We ran r2SCAN + dilute-defect thermodynamics on Zr4Al3 (P6/mmm) (0.2 at.% excess Al) (remark: this method missed its lab check on diffusion in compounds; a lower path may exist) and found that its in-plane (⟂ c) effective diffusion activation energy at 300 °C, Zr vacancy mechanism, including formation and migration terms is 4.59 eV, its effective activation energy of diffusion perpendicular to the c axis at 300 °C, Al interstitial mechanism, formation and migration included is 3.66 eV and its effective activation energy of diffusion perpendicular to the c axis at 300 °C, Zr interstitial mechanism, formation and migration included is 6.03 eV.
We ran HSE06 on germanium at the indium position neighboring an interstitial fluorine atom in c-indium(III) oxide (charge +1, spin 1/2, on the In site with 6 O at a mean 2.18 Å, about C1 symmetry, nucleus: In with 6 O at 2.12 to 2.28 Å, 3.55 Å from the atom with the most spin) (remark: a lower, rearranged state exists; the isotropic part lacks core polarization) and found that its ¹¹⁵In HFC tensor principal value closest to zero is -13.3 MHz, its indium-115 hyperfine tensor eigenvalue with the second-largest absolute value is -14.3 MHz and its A(¹¹⁵In) principal value (largest in magnitude) is -15.6 MHz.